Simulation summary

When NaLi2Ag2 (space group P4/mmm) is calculated with r²SCAN, the root-mean-square Fermi speed ⟨v_F²⟩^(1/2) is 9.51 10⁵ m/s, the a-axis plasma frequency is 4.76 eV, the plasma energy along the b direction is 4.76 eV and the plasma frequency ωp along c is 7.47 eV. We ran r²SCAN on PdRuZr4 (space group P4/mcc, No. 124) and found that its root-mean-square Fermi speed ⟨v_F²⟩^(1/2) is 2.29 10⁵ m/s, its a-axis plasma frequency is 2.45 eV, its plasma energy along the b direction is 2.45 eV and its plasma frequency ωp along c is 2.39 eV. When Ta3Al (space group Cmcm) is calculated with r²SCAN, the root-mean-square Fermi speed ⟨v_F²⟩^(1/2) is 3.81 10⁵ m/s, the a-axis plasma frequency is 2.81 eV, the plasma energy along the b direction is 2.61 eV and the plasma frequency ωp along c is 3.22 eV. We ran r²SCAN on ScNb3C4 (space group Cmmm) and found that its root-mean-square Fermi speed ⟨v_F²⟩^(1/2) is 6.33 10⁵ m/s, its a-axis plasma frequency is 5.26 eV, its plasma energy along the b direction is 5.27 eV and its plasma frequency ωp along c is 4.84 eV. When V3Ti (space group P4/nmm, No. 129) is calculated with r²SCAN, the root-mean-square Fermi speed ⟨v_F²⟩^(1/2) is 2.39 10⁵ m/s, the a-axis plasma frequency is 3.98 eV, the plasma energy along the b direction is 3.98 eV and the plasma frequency ωp along c is 2.34 eV. When CaHf3N4 (space group P63/mmc) is calculated with r²SCAN, the root-mean-square Fermi speed ⟨v_F²⟩^(1/2) is 7.02 10⁵ m/s, the a-axis plasma frequency is 5.02 eV, the plasma energy along the b direction is 5.02 eV and the plasma frequency ωp along c is 3.77 eV. We ran r²SCAN on NiRe3Ti4 (space group Im-3m, No. 229) and found that its root-mean-square Fermi speed ⟨v_F²⟩^(1/2) is 4.20 10⁵ m/s, its a-axis plasma frequency is 5.01 eV, its plasma energy along the b direction is 5.01 eV and its plasma frequency ωp along c is 5.01 eV. We ran r²SCAN on Pb4TlSe5 (space group I4/m, No. 87) and found that its root-mean-square Fermi speed ⟨v_F²⟩^(1/2) is 4.71 10⁵ m/s. When PdCd2In (space group P63/mmc) is calculated with r²SCAN, the root-mean-square Fermi speed ⟨v_F²⟩^(1/2) is 11.34 10⁵ m/s. We ran r²SCAN on Al2SrGe2 (space group P-3m1, No. 164) and found that its root-mean-square Fermi speed ⟨v_F²⟩^(1/2) is 3.36 10⁵ m/s, its a-axis plasma frequency is 0.93 eV, its plasma energy along the b direction is 0.93 eV and its plasma frequency ωp along c is 0.48 eV. We ran r²SCAN on PdZrSi (space group Pnma, No. 62) and found that its root-mean-square Fermi speed ⟨v_F²⟩^(1/2) is 3.37 10⁵ m/s, its a-axis plasma frequency is 0.98 eV, its plasma energy along the b direction is 1.24 eV and its plasma frequency ωp along c is 0.95 eV. We ran r²SCAN on Y2Ge3 (space group Immm, No. 71) and found that its root-mean-square Fermi speed ⟨v_F²⟩^(1/2) is 6.22 10⁵ m/s, its a-axis plasma frequency is 3.14 eV, its plasma energy along the b direction is 4.87 eV and its plasma frequency ωp along c is 3.13 eV. When Ti3GeC2 (space group P63/mmc) is calculated with r²SCAN, the root-mean-square Fermi speed ⟨v_F²⟩^(1/2) is 5.10 10⁵ m/s, the a-axis plasma frequency is 4.37 eV, the plasma energy along the b direction is 4.37 eV and the plasma frequency ωp along c is 4.03 eV. When Y5Ge2Sb2 (space group Cmce, No. 64) is calculated with r²SCAN, the root-mean-square Fermi speed ⟨v_F²⟩^(1/2) is 2.09 10⁵ m/s, the a-axis plasma frequency is 1.48 eV, the plasma energy along the b direction is 1.95 eV and the plasma frequency ωp along c is 1.95 eV. When calcium digermanide (space group P-3m1, No. 164) is calculated with r²SCAN, the root-mean-square Fermi speed ⟨v_F²⟩^(1/2) is 4.75 10⁵ m/s, the a-axis plasma frequency is 1.94 eV, the plasma energy along the b direction is 1.94 eV and the plasma frequency ωp along c is 1.33 eV. We ran r²SCAN on ReSr3N4 (space group Fmm2, No. 42) and found that its root-mean-square Fermi speed ⟨v_F²⟩^(1/2) is 3.19 10⁵ m/s, its a-axis plasma frequency is 2.16 eV, its plasma energy along the b direction is 3.15 eV and its plasma frequency ωp along c is 2.30 eV. When Y3C5 (space group P4/mmm, No. 123) is calculated with r²SCAN, the root-mean-square Fermi speed ⟨v_F²⟩^(1/2) is 4.81 10⁵ m/s, the a-axis plasma frequency is 3.04 eV, the plasma energy along the b direction is 3.04 eV and the plasma frequency ωp along c is 1.61 eV. We ran r²SCAN on Y5Si2Sb2 (space group Cmce, No. 64) and found that its root-mean-square Fermi speed ⟨v_F²⟩^(1/2) is 2.33 10⁵ m/s, its a-axis plasma frequency is 1.43 eV, its plasma energy along the b direction is 2.20 eV and its plasma frequency ωp along c is 2.09 eV. We ran r²SCAN on PdMo3 (space group Pm-3n, No. 223) and found that its root-mean-square Fermi speed ⟨v_F²⟩^(1/2) is 3.76 10⁵ m/s, its a-axis plasma frequency is 4.94 eV, its plasma energy along the b direction is 4.94 eV and its plasma frequency ωp along c is 4.94 eV. When Y3As2Se (space group Immm, No. 71) is calculated with r²SCAN, the root-mean-square Fermi speed ⟨v_F²⟩^(1/2) is 8.04 10⁵ m/s, the a-axis plasma frequency is 3.97 eV, the plasma energy along the b direction is 4.39 eV and the plasma frequency ωp along c is 4.20 eV. We ran r²SCAN on Ti4CdC3 (space group P63/mmc) and found that its root-mean-square Fermi speed ⟨v_F²⟩^(1/2) is 4.48 10⁵ m/s, its a-axis plasma frequency is 3.77 eV, its plasma energy along the b direction is 3.77 eV and its plasma frequency ωp along c is 1.64 eV. We ran r²SCAN on SnGaAu (space group P4/nmm, No. 129) and found that its root-mean-square Fermi speed ⟨v_F²⟩^(1/2) is 10.48 10⁵ m/s. We ran r²SCAN on calcium ferrite-type Ti2NaO4 and found that its root-mean-square Fermi speed ⟨v_F²⟩^(1/2) is 1.90 10⁵ m/s, its a-axis plasma frequency is 0.64 eV, its plasma energy along the b direction is 2.62 eV and its plasma frequency ωp along c is 0.72 eV. We ran r²SCAN on Ca3Al (space group Pnma) and found that its root-mean-square Fermi speed ⟨v_F²⟩^(1/2) is 2.63 10⁵ m/s, its a-axis plasma frequency is 1.14 eV, its plasma energy along the b direction is 1.26 eV and its plasma frequency ωp along c is 1.42 eV.